Relaxed structures from a DFT study of these cases:
- a Se vacancy with added F near the interface of h-BN on monolayer WSe2
- a Se vacancy near the interface of h-BN on monolayer WSe2

They can include metastable forms and reference structures, such as a clean host or a free molecule. Learned potentials proposed many of the starting structures, and made any amorphous part.

A periodic cell (B84N84Se31W16, charge -2), relaxed in r2SCAN+rVV10:
215
Lattice="13.1978 0 0 0 11.4296 0 0 0 16.7688" pbc="T T T"
Se 6.697 8.75 1.414
Se 8.344 5.87 1.538
Se 9.992 8.748 1.545
Se 1.688 0.223 1.591
Se 5.002 0.213 1.558
Se 8.247 0.151 1.607
Se 11.596 0.197 1.593
Se 6.657 3.047 1.594
Se 9.954 3.03 1.603
Se 0.063 3.064 1.622
Se 3.377 3.079 1.614
Se 1.735 5.923 1.63
Se 11.628 5.901 1.609
Se 5.025 5.987 1.625
Se 0.075 8.765 1.611
Se 3.366 8.77 1.582
W 8.276 7.804 3.11
W 6.707 4.972 3.232
W 5.114 8.044 3.223
W 6.49 10.508 3.197
W 9.95 10.625 3.228
W 3.349 10.697 3.234
W 1.722 2.114 3.274
W 5.017 2.088 3.264
W 8.289 2.079 3.252
W 11.6 2.093 3.273
W 9.96 4.949 3.255
W 0.076 4.968 3.284
W 3.389 4.983 3.277
W 1.736 7.836 3.279
W 11.606 7.812 3.256
W 0.05 10.683 3.262
Se 8.198 0.066 4.845
Se 5.005 0.124 4.933
Se 1.708 0.202 4.92
Se 11.568 0.172 4.916
Se 9.93 3.035 4.928
Se 0.06 3.052 4.936
Se 3.39 3.064 4.938
Se 6.666 3.066 4.913
Se 1.744 5.93 4.943
Se 11.599 5.914 4.927
Se 8.286 5.998 4.885
Se 5.098 6.065 4.867
Se 9.846 8.734 4.872
Se 0.054 8.778 4.93
Se 3.439 8.828 4.936
B 9.095 0.474 8.327
B 6.739 1.291 8.327
N 8.153 1.564 8.334
B 6.268 3.74 8.339
N 7.682 4.013 8.343
N 5.325 4.828 8.349
B 8.153 5.373 8.324
N 9.568 5.645 8.344
B 5.796 6.189 8.316
N 7.209 6.461 8.317
B 3.44 7.006 8.341
B 10.039 7.006 8.331
N 4.853 7.279 8.324
B 7.681 7.822 8.297
N 9.095 8.093 8.325
B 5.325 8.639 8.301
N 6.739 8.911 8.284
B 2.969 9.455 8.345
B 9.568 9.454 8.318
N 4.383 9.728 8.331
N 10.982 9.728 8.344
B 7.211 10.271 8.297
N 8.626 10.542 8.322
B 4.854 11.089 8.327
B 11.453 11.088 8.346
N 6.269 11.36 8.323
B 2.497 0.475 8.36
N 3.91 0.747 8.365
N 10.509 0.747 8.357
B 0.14 1.291 8.362
N 1.554 1.564 8.371
B 4.382 2.108 8.37
B 10.98 2.108 8.373
N 5.796 2.379 8.356
N 12.395 2.379 8.378
B 2.027 2.925 8.379
B 8.625 2.924 8.351
N 3.44 3.196 8.407
N 10.039 3.196 8.397
B 12.867 3.74 8.369
N 1.084 4.013 8.375
B 3.912 4.556 8.368
B 10.51 4.556 8.367
N 11.925 4.828 8.376
B 1.555 5.374 8.363
N 2.969 5.645 8.365
B 12.395 6.189 8.36
N 0.611 6.462 8.375
N 11.453 7.279 8.355
B 1.083 7.823 8.375
N 2.496 8.094 8.361
B 11.925 8.639 8.361
N 0.141 8.911 8.404
B 0.612 10.271 8.375
N 2.026 10.543 8.373
N 12.868 11.36 8.366
N 2.498 0.481 11.629
N 9.097 0.481 11.61
B 3.912 0.753 11.62
B 10.511 0.753 11.62
N 0.141 1.297 11.636
N 6.74 1.297 11.609
B 1.555 1.569 11.635
B 8.154 1.569 11.611
N 4.383 2.113 11.624
N 10.982 2.113 11.628
B 5.798 2.386 11.616
B 12.396 2.385 11.634
N 2.026 2.93 11.637
N 8.625 2.93 11.617
B 3.441 3.202 11.629
B 10.04 3.202 11.623
N 6.269 3.746 11.615
N 12.868 3.746 11.637
B 1.084 4.018 11.637
B 7.683 4.018 11.613
N 3.912 4.563 11.626
N 10.511 4.563 11.624
B 5.326 4.835 11.615
B 11.925 4.835 11.631
N 1.555 5.379 11.635
N 8.154 5.379 11.607
B 2.97 5.651 11.627
B 9.568 5.651 11.614
N 5.797 6.195 11.605
N 12.396 6.195 11.631
B 0.613 6.468 11.632
B 7.212 6.468 11.6
N 3.441 7.012 11.618
N 10.04 7.012 11.611
B 4.855 7.284 11.605
B 11.454 7.284 11.621
N 1.084 7.828 11.63
N 7.683 7.828 11.592
B 2.498 8.1 11.622
B 9.097 8.1 11.6
N 5.326 8.645 11.596
N 11.925 8.645 11.623
B 0.141 8.917 11.628
B 6.74 8.917 11.593
N 2.969 9.461 11.618
N 9.568 9.461 11.603
B 4.383 9.733 11.607
B 10.982 9.733 11.616
N 0.613 10.277 11.63
N 7.212 10.277 11.593
B 2.027 10.55 11.626
B 8.625 10.55 11.6
N 4.855 11.094 11.608
N 11.454 11.094 11.623
B 6.269 11.366 11.602
B 12.868 11.366 11.63
B 7.687 7.827 14.845
N 6.746 8.915 14.8
B 7.217 10.274 14.849
B 2.503 0.479 14.903
B 9.101 0.478 14.894
N 3.916 0.751 14.883
N 10.515 0.751 14.892
B 0.146 1.295 14.916
B 6.745 1.295 14.892
N 1.56 1.568 14.908
N 8.159 1.568 14.89
B 4.388 2.112 14.885
B 10.986 2.112 14.894
N 5.802 2.383 14.884
N 12.401 2.383 14.905
B 2.033 2.929 14.905
B 8.631 2.929 14.889
N 3.446 3.201 14.87
N 10.045 3.201 14.864
B 6.274 3.744 14.896
B 12.873 3.744 14.915
N 1.09 4.017 14.915
N 7.688 4.017 14.889
B 3.918 4.561 14.894
B 10.516 4.56 14.887
N 5.332 4.832 14.885
N 11.931 4.832 14.898
B 1.561 5.378 14.919
B 8.159 5.378 14.889
N 2.976 5.649 14.904
N 9.575 5.649 14.881
B 5.803 6.194 14.886
B 12.401 6.194 14.911
N 0.617 6.466 14.906
N 7.216 6.466 14.865
B 3.447 7.01 14.901
B 10.044 7.01 14.889
N 4.86 7.283 14.877
N 11.459 7.283 14.897
B 1.089 7.827 14.893
N 2.503 8.098 14.887
N 9.101 8.098 14.859
B 5.333 8.643 14.856
B 11.931 8.644 14.89
N 0.147 8.915 14.867
B 2.975 9.459 14.893
B 9.573 9.459 14.877
N 4.389 9.732 14.872
N 10.988 9.732 14.885
B 0.618 10.275 14.893
N 2.033 10.547 14.891
N 8.631 10.547 14.862
B 4.86 11.092 14.883
B 11.459 11.092 14.903
N 6.275 11.364 14.87
N 12.874 11.364 14.902

A periodic cell (B84N84Se31W16, charge -3, net moment 1 μB), relaxed in r2SCAN+rVV10:
215
Lattice="13.1978 0 0 0 11.4296 0 0 0 16.7688" pbc="T T T"
Se 6.683 8.8 1.411
Se 4.974 0.255 1.466
Se 8.339 5.897 1.497
Se 1.674 0.222 1.609
Se 8.242 0.196 1.584
Se 11.577 0.223 1.583
Se 0.037 3.085 1.623
Se 3.343 3.1 1.616
Se 6.611 3.083 1.606
Se 9.929 3.062 1.605
Se 1.717 5.945 1.628
Se 11.6 5.926 1.627
Se 4.998 5.994 1.617
Se 0.049 8.786 1.616
Se 3.382 8.783 1.627
Se 9.925 8.762 1.587
W 8.167 7.738 3.143
W 6.452 10.617 3.137
W 8.264 2.107 3.241
W 6.715 5.042 3.224
W 5.213 7.968 3.248
W 9.929 10.686 3.23
W 3.421 10.763 3.227
W 4.963 2.046 3.252
W 1.694 2.132 3.273
W 11.572 2.109 3.273
W 0.067 4.99 3.289
W 3.364 5.001 3.279
W 9.907 4.977 3.262
W 1.698 7.842 3.281
W 11.581 7.836 3.265
W 0 10.697 3.268
Se 8.164 0.109 4.824
Se 9.793 8.753 4.846
Se 1.705 0.202 4.904
Se 11.546 0.204 4.934
Se 0.036 3.068 4.937
Se 3.364 3.073 4.931
Se 6.619 3.094 4.878
Se 9.898 3.056 4.923
Se 11.572 5.934 4.927
Se 5.083 6.039 4.901
Se 0.032 8.798 4.937
Se 3.46 8.828 4.891
Se 5.023 0.144 4.976
Se 1.73 5.952 4.953
Se 8.262 5.986 4.954
B 9.1 0.469 8.323
B 6.744 1.285 8.326
N 8.158 1.558 8.336
B 6.273 3.734 8.34
N 7.687 4.007 8.35
B 8.158 5.368 8.329
B 5.8 6.183 8.32
N 7.214 6.456 8.33
B 3.445 7 8.337
B 10.043 7 8.334
N 4.858 7.273 8.329
B 7.686 7.816 8.301
N 9.1 8.087 8.33
B 5.329 8.634 8.299
N 6.744 8.905 8.286
B 2.974 9.449 8.337
B 9.572 9.448 8.312
N 4.388 9.723 8.331
N 10.987 9.722 8.341
B 7.216 10.266 8.295
N 8.63 10.537 8.318
B 4.859 11.083 8.323
B 11.458 11.083 8.34
N 6.274 11.354 8.33
B 2.502 0.469 8.355
N 3.915 0.742 8.368
N 10.514 0.742 8.359
B 0.145 1.285 8.359
N 1.559 1.559 8.372
B 4.386 2.102 8.37
B 10.985 2.102 8.372
N 5.8 2.373 8.359
N 12.399 2.373 8.381
B 2.032 2.919 8.376
B 8.63 2.919 8.351
N 3.445 3.191 8.411
N 10.043 3.191 8.401
B 12.872 3.734 8.367
N 1.088 4.007 8.376
B 3.917 4.55 8.368
B 10.515 4.55 8.37
N 5.33 4.822 8.357
N 11.929 4.822 8.379
B 1.56 5.368 8.36
N 2.974 5.639 8.367
N 9.573 5.639 8.356
B 12.4 6.184 8.359
N 0.616 6.456 8.376
N 11.457 7.273 8.359
B 1.087 7.817 8.372
N 2.501 8.088 8.359
B 11.93 8.634 8.357
N 0.145 8.905 8.405
B 0.618 10.265 8.37
N 2.031 10.537 8.369
N 12.873 11.354 8.366
N 2.503 0.475 11.626
N 9.102 0.475 11.608
B 3.917 0.747 11.617
B 10.515 0.747 11.619
N 0.146 1.292 11.635
N 6.745 1.292 11.605
B 1.56 1.564 11.633
B 8.159 1.564 11.609
N 4.388 2.108 11.62
N 10.987 2.108 11.628
B 5.802 2.38 11.613
B 12.401 2.38 11.634
N 2.031 2.924 11.636
N 8.63 2.924 11.616
B 3.446 3.197 11.628
B 10.044 3.197 11.623
N 6.273 3.741 11.614
N 12.872 3.741 11.638
B 1.089 4.013 11.638
B 7.688 4.013 11.612
N 3.917 4.558 11.625
N 10.516 4.557 11.625
B 5.331 4.83 11.615
B 11.929 4.829 11.633
N 1.56 5.374 11.637
N 8.159 5.374 11.608
B 2.974 5.646 11.627
B 9.573 5.646 11.615
N 5.802 6.19 11.605
N 12.401 6.19 11.633
B 0.617 6.462 11.634
B 7.216 6.462 11.6
N 3.445 7.006 11.619
N 10.044 7.006 11.613
B 4.86 7.279 11.605
B 11.458 7.279 11.623
N 1.089 7.823 11.631
N 7.688 7.823 11.592
B 2.503 8.095 11.622
B 9.101 8.095 11.601
N 5.331 8.639 11.595
N 11.93 8.639 11.625
B 0.146 8.911 11.629
B 6.745 8.912 11.592
N 2.974 9.456 11.617
N 9.573 9.456 11.603
B 4.388 9.728 11.604
B 10.987 9.728 11.617
N 0.617 10.272 11.63
N 7.216 10.272 11.59
B 2.031 10.544 11.625
B 8.63 10.544 11.599
N 4.859 11.089 11.604
N 11.458 11.088 11.623
B 6.273 11.361 11.598
B 12.872 11.361 11.63
B 7.692 7.822 14.844
N 6.751 8.911 14.793
B 7.222 10.27 14.843
B 2.509 0.474 14.898
B 9.106 0.473 14.892
N 3.921 0.747 14.863
N 10.52 0.746 14.889
B 0.152 1.29 14.919
B 6.751 1.29 14.882
N 1.566 1.564 14.902
N 8.164 1.563 14.879
B 4.393 2.107 14.874
B 10.992 2.107 14.894
N 5.807 2.378 14.871
N 12.406 2.378 14.903
B 2.038 2.924 14.905
B 8.636 2.924 14.885
N 3.451 3.196 14.863
N 10.05 3.196 14.859
B 6.279 3.739 14.894
B 12.879 3.739 14.921
N 1.095 4.012 14.916
N 7.694 4.012 14.882
B 3.924 4.556 14.896
B 10.522 4.556 14.888
N 5.337 4.827 14.882
N 11.936 4.827 14.901
B 1.567 5.373 14.927
B 8.165 5.373 14.886
N 2.981 5.644 14.908
N 9.58 5.644 14.874
B 5.808 6.189 14.887
B 12.406 6.189 14.919
N 0.622 6.461 14.911
N 7.221 6.462 14.858
B 3.452 7.006 14.909
B 10.049 7.006 14.893
N 4.866 7.279 14.875
N 11.464 7.278 14.9
B 1.094 7.822 14.903
N 2.508 8.093 14.893
N 9.107 8.093 14.858
B 5.338 8.639 14.856
B 11.936 8.639 14.9
N 0.152 8.911 14.872
B 2.981 9.454 14.899
B 9.579 9.454 14.884
N 4.395 9.727 14.866
N 10.993 9.727 14.891
B 0.624 10.27 14.899
N 2.038 10.542 14.889
N 8.636 10.542 14.859
B 4.866 11.088 14.873
B 11.464 11.088 14.909
N 6.28 11.359 14.852
N 12.879 11.359 14.902

A periodic cell (B84N84Se31W16, charge -4), relaxed in r2SCAN+rVV10:
215
Lattice="13.1978 0 0 0 11.4296 0 0 0 16.7688" pbc="T T T"
Se 5.869 3.684 1.321
Se 4.162 0.835 1.426
Se 2.539 9.373 1.527
Se 0.907 0.785 1.568
Se 10.806 0.82 1.62
Se 2.634 3.649 1.597
Se 9.177 3.671 1.605
Se 12.492 3.685 1.589
Se 0.941 6.526 1.597
Se 10.801 6.523 1.626
Se 9.163 9.386 1.599
Se 12.454 9.374 1.634
Se 5.877 9.487 1.6
Se 7.493 0.851 1.662
Se 4.304 6.536 1.654
Se 7.467 6.586 1.664
W 4.487 2.656 3.131
W 0.932 2.676 3.226
W 7.339 2.901 3.23
W 2.592 5.574 3.244
W 4.202 8.554 3.233
W 2.639 11.253 3.154
W 5.641 11.394 3.237
W 10.87 2.727 3.27
W 5.91 5.293 3.257
W 9.152 5.58 3.277
W 12.494 5.58 3.272
W 0.95 8.428 3.267
W 10.789 8.427 3.291
W 7.496 8.561 3.291
W 9.194 11.246 3.283
W 12.472 11.295 3.267
Se 7.425 0.885 4.842
Se 2.707 3.55 4.798
Se 4.288 6.54 4.845
Se 1.033 0.784 4.874
Se 10.826 0.832 4.936
Se 9.146 3.648 4.913
Se 12.53 3.665 4.926
Se 0.971 6.516 4.933
Se 10.808 6.505 4.938
Se 7.442 6.555 4.899
Se 12.48 9.381 4.925
Se 2.605 9.452 4.936
Se 5.782 9.54 4.931
Se 9.159 9.393 4.987
Se 5.799 3.547 5.118
B 2.719 0.301 8.305
N 4.133 0.572 8.295
B 0.363 1.117 8.321
B 6.961 1.117 8.331
N 1.777 1.39 8.329
B 4.606 1.934 8.312
N 12.617 2.205 8.347
B 2.249 2.751 8.311
N 3.663 3.022 8.336
B 13.088 3.566 8.332
N 1.304 3.838 8.338
B 4.134 4.382 8.34
B 1.776 5.199 8.345
N 3.189 5.47 8.346
B 3.662 6.831 8.331
N 2.718 7.919 8.346
B 5.546 8.464 8.329
N 6.962 8.736 8.349
B 3.189 9.28 8.317
N 4.602 9.552 8.33
B 0.833 10.097 8.333
B 7.432 10.097 8.337
N 2.246 10.371 8.341
B 5.076 10.912 8.3
N 6.489 11.184 8.333
N 13.087 11.185 8.345
B 9.317 0.301 8.375
N 10.732 0.572 8.406
N 8.376 1.389 8.372
B 11.203 1.932 8.359
N 6.019 2.203 8.361
B 8.846 2.75 8.354
N 10.261 3.021 8.368
B 6.488 3.566 8.354
N 7.902 3.838 8.38
B 10.731 4.382 8.352
N 5.546 4.656 8.395
N 12.145 4.656 8.372
B 8.373 5.198 8.373
N 9.788 5.47 8.373
B 6.018 6.015 8.377
B 12.617 6.016 8.374
N 0.833 6.287 8.399
N 7.432 6.286 8.411
B 10.26 6.831 8.36
N 5.076 7.104 8.366
N 11.675 7.105 8.385
B 1.305 7.647 8.355
B 7.903 7.646 8.361
N 9.317 7.919 8.374
B 12.146 8.465 8.358
N 0.363 8.736 8.364
B 9.787 9.281 8.358
N 11.202 9.553 8.375
N 8.845 10.37 8.382
B 11.673 10.914 8.362
N 2.713 0.3 11.595
N 9.312 0.3 11.63
B 4.127 0.572 11.595
B 10.726 0.572 11.631
N 0.356 1.116 11.615
N 6.955 1.116 11.61
B 1.77 1.389 11.603
B 8.369 1.389 11.622
N 4.598 1.933 11.592
N 11.197 1.933 11.631
B 6.013 2.205 11.603
B 12.611 2.205 11.623
N 2.241 2.749 11.602
N 8.841 2.749 11.627
B 3.656 3.021 11.598
B 10.254 3.021 11.631
N 6.484 3.566 11.611
N 13.083 3.565 11.623
B 1.299 3.837 11.614
B 7.897 3.838 11.622
N 4.127 4.382 11.604
N 10.726 4.382 11.635
B 5.541 4.654 11.61
B 12.14 4.654 11.631
N 1.77 5.198 11.617
N 8.369 5.198 11.63
B 3.184 5.47 11.611
B 9.783 5.47 11.636
N 6.012 6.015 11.617
N 12.611 6.015 11.633
B 0.828 6.287 11.625
B 7.426 6.287 11.626
N 3.656 6.831 11.613
N 10.255 6.831 11.64
B 5.07 7.103 11.614
B 11.668 7.103 11.637
N 1.299 7.648 11.623
N 7.898 7.648 11.63
B 2.713 7.92 11.614
B 9.312 7.92 11.636
N 5.541 8.464 11.613
N 12.14 8.464 11.636
B 0.356 8.736 11.626
B 6.955 8.736 11.621
N 3.184 9.28 11.606
N 9.783 9.28 11.637
B 4.599 9.553 11.604
B 11.197 9.552 11.636
N 0.828 10.097 11.618
N 7.427 10.097 11.62
B 2.242 10.369 11.605
B 8.84 10.369 11.629
N 5.07 10.913 11.597
N 11.669 10.913 11.632
B 6.484 11.186 11.607
B 13.083 11.185 11.622
B 2.714 0.294 14.849
N 4.126 0.564 14.792
B 4.598 1.925 14.836
N 6.012 2.197 14.834
N 3.656 3.014 14.842
N 5.54 4.649 14.815
B 9.31 0.294 14.899
N 10.725 0.565 14.875
B 0.357 1.11 14.911
B 6.954 1.11 14.885
N 1.771 1.383 14.862
N 8.369 1.383 14.879
B 11.197 1.925 14.909
N 12.611 2.197 14.905
B 2.243 2.743 14.881
B 8.839 2.743 14.905
N 10.255 3.014 14.903
B 6.481 3.559 14.864
B 13.082 3.559 14.912
N 1.298 3.831 14.881
N 7.896 3.831 14.873
B 4.128 4.375 14.863
B 10.725 4.375 14.924
N 12.139 4.649 14.896
B 1.77 5.191 14.89
B 8.367 5.191 14.898
N 3.184 5.463 14.877
N 9.782 5.463 14.912
B 6.012 6.008 14.861
B 12.611 6.008 14.901
N 0.827 6.279 14.865
N 7.426 6.279 14.86
B 3.656 6.824 14.898
B 10.254 6.824 14.931
N 5.07 7.098 14.87
N 11.669 7.097 14.906
B 1.299 7.639 14.9
B 7.896 7.639 14.912
N 2.713 7.912 14.887
N 9.311 7.912 14.918
B 5.54 8.457 14.901
B 12.14 8.458 14.926
N 0.357 8.729 14.904
N 6.955 8.729 14.9
B 3.183 9.274 14.891
B 9.781 9.274 14.931
N 4.597 9.546 14.873
N 11.195 9.546 14.914
B 0.828 10.09 14.906
B 7.424 10.091 14.912
N 2.24 10.363 14.861
N 8.839 10.363 14.899
B 5.068 10.907 14.862
B 11.667 10.906 14.912
N 6.482 11.178 14.876
N 13.082 11.178 14.902

A periodic cell (B84N84Se31W16, charge -3, net moment 1 μB), relaxed in r2SCAN+rVV10:
215
Lattice="13.1978 0 0 0 11.4296 0 0 0 16.7688" pbc="T T T"
Se 4.189 0.489 1.432
Se 0.888 0.485 1.547
Se 5.873 3.403 1.512
Se 2.547 9.052 1.549
Se 7.527 0.493 1.566
Se 10.809 0.508 1.619
Se 2.634 3.309 1.615
Se 9.175 3.357 1.628
Se 12.498 3.378 1.573
Se 0.936 6.202 1.606
Se 4.23 6.215 1.6
Se 7.519 6.236 1.615
Se 10.827 6.224 1.621
Se 5.858 9.14 1.62
Se 9.157 9.09 1.631
Se 12.457 9.066 1.613
W 2.588 10.987 3.128
W 4.427 2.278 3.189
W 0.91 2.359 3.231
W 7.433 2.41 3.229
W 4.181 8.14 3.237
W 5.793 11.185 3.216
W 10.886 2.432 3.265
W 2.598 5.246 3.252
W 5.874 5.24 3.262
W 9.173 5.282 3.275
W 12.489 5.256 3.273
W 0.933 8.121 3.26
W 7.504 8.142 3.275
W 10.812 8.127 3.284
W 9.147 11.001 3.279
W 12.479 10.98 3.262
Se 2.684 3.221 4.831
Se 1.023 0.477 4.889
Se 7.442 0.541 4.945
Se 10.829 0.522 4.928
Se 9.15 3.337 4.886
Se 12.527 3.356 4.941
Se 0.961 6.203 4.927
Se 4.223 6.226 4.909
Se 7.502 6.225 4.933
Se 10.828 6.212 4.939
Se 9.145 9.095 4.938
Se 12.482 9.078 4.928
Se 2.601 9.169 4.891
Se 5.802 9.216 4.865
Se 5.861 3.318 4.976
B 2.717 0.382 8.29
N 4.131 0.653 8.287
B 0.361 1.197 8.329
B 6.96 1.197 8.335
N 1.775 1.471 8.316
B 4.604 2.014 8.307
N 6.017 2.284 8.346
B 2.247 2.831 8.308
N 3.662 3.102 8.329
B 6.488 3.646 8.341
B 13.087 3.646 8.34
N 1.303 3.919 8.339
B 4.132 4.463 8.331
B 3.66 6.912 8.338
B 5.545 8.546 8.325
B 3.188 9.361 8.311
N 4.601 9.633 8.319
B 0.832 10.178 8.329
B 7.43 10.178 8.337
N 2.245 10.451 8.318
B 5.074 10.994 8.299
N 6.487 11.265 8.337
N 13.086 11.266 8.349
B 9.317 0.382 8.371
N 10.73 0.654 8.409
N 8.374 1.47 8.37
B 11.202 2.013 8.375
N 12.616 2.285 8.365
B 8.845 2.831 8.358
N 10.26 3.102 8.377
N 7.902 3.919 8.371
B 10.73 4.463 8.359
N 5.545 4.736 8.355
N 12.144 4.736 8.364
B 1.774 5.28 8.351
B 8.372 5.279 8.376
N 3.188 5.551 8.351
N 9.787 5.551 8.378
B 6.017 6.096 8.362
B 12.616 6.097 8.37
N 0.832 6.368 8.399
N 7.43 6.368 8.408
B 10.259 6.912 8.366
N 5.075 7.185 8.352
N 11.674 7.185 8.376
B 1.304 7.728 8.363
B 7.902 7.728 8.373
N 2.717 7.999 8.351
N 9.316 8 8.38
B 12.145 8.546 8.357
N 0.362 8.817 8.366
N 6.961 8.817 8.354
B 9.787 9.361 8.358
N 11.201 9.634 8.369
N 8.845 10.451 8.364
B 11.672 10.995 8.366
N 2.712 0.388 11.594
N 9.311 0.388 11.629
B 4.126 0.66 11.595
B 10.725 0.66 11.63
N 0.355 1.204 11.613
N 6.954 1.204 11.612
B 1.769 1.477 11.602
B 8.368 1.477 11.624
N 4.597 2.021 11.596
N 11.196 2.021 11.631
B 6.011 2.293 11.607
B 12.61 2.293 11.623
N 2.24 2.837 11.604
N 8.84 2.837 11.63
B 3.655 3.109 11.602
B 10.253 3.109 11.633
N 6.483 3.654 11.617
N 13.082 3.654 11.624
B 1.298 3.926 11.616
B 7.897 3.926 11.627
N 4.126 4.47 11.61
N 10.725 4.47 11.637
B 5.54 4.742 11.616
B 12.139 4.742 11.632
N 1.769 5.286 11.618
N 8.368 5.286 11.634
B 3.183 5.558 11.614
B 9.782 5.558 11.638
N 6.011 6.103 11.622
N 12.61 6.103 11.633
B 0.827 6.375 11.624
B 7.425 6.375 11.629
N 3.655 6.919 11.614
N 10.254 6.919 11.64
B 5.069 7.191 11.616
B 11.668 7.191 11.636
N 1.298 7.736 11.62
N 7.897 7.736 11.631
B 2.712 8.008 11.612
B 9.311 8.008 11.636
N 5.54 8.552 11.612
N 12.139 8.552 11.632
B 0.355 8.824 11.622
B 6.954 8.824 11.62
N 3.183 9.368 11.603
N 9.782 9.368 11.635
B 4.597 9.641 11.603
B 11.196 9.64 11.632
N 0.827 10.185 11.613
N 7.426 10.185 11.619
B 2.241 10.457 11.602
B 8.839 10.457 11.628
N 5.069 11.001 11.596
N 11.668 11.001 11.628
B 6.483 11.273 11.608
B 13.082 11.273 11.618
N 4.125 0.659 14.802
B 4.597 2.018 14.849
B 2.713 0.387 14.857
B 9.31 0.387 14.899
N 10.724 0.659 14.867
B 0.356 1.202 14.894
B 6.953 1.202 14.887
N 1.77 1.475 14.87
N 8.368 1.476 14.89
B 11.196 2.018 14.894
N 6.011 2.29 14.859
N 12.61 2.29 14.888
B 2.241 2.836 14.89
B 8.839 2.836 14.911
N 3.655 3.107 14.861
N 10.254 3.107 14.899
B 6.481 3.651 14.895
B 13.082 3.651 14.911
N 1.297 3.924 14.889
N 7.895 3.924 14.898
B 4.125 4.468 14.891
B 10.725 4.468 14.922
N 5.539 4.741 14.881
N 12.139 4.741 14.909
B 1.768 5.284 14.89
B 8.366 5.285 14.905
N 3.182 5.556 14.884
N 9.781 5.556 14.913
B 6.011 6.102 14.89
B 12.611 6.102 14.905
N 0.826 6.373 14.863
N 7.425 6.374 14.869
B 3.655 6.917 14.893
B 10.253 6.917 14.924
N 5.069 7.191 14.886
N 11.668 7.19 14.909
B 1.298 7.733 14.883
B 7.896 7.734 14.9
N 2.712 8.005 14.87
N 9.311 8.005 14.907
B 5.54 8.551 14.9
B 12.139 8.551 14.917
N 0.356 8.822 14.889
N 6.955 8.822 14.891
B 3.183 9.366 14.885
B 9.781 9.367 14.922
N 4.596 9.639 14.872
N 11.195 9.639 14.907
B 0.827 10.183 14.895
B 7.424 10.184 14.907
N 2.24 10.456 14.871
N 8.839 10.456 14.907
B 5.067 11 14.861
B 11.666 11 14.896
N 6.481 11.271 14.873
N 13.08 11.271 14.882
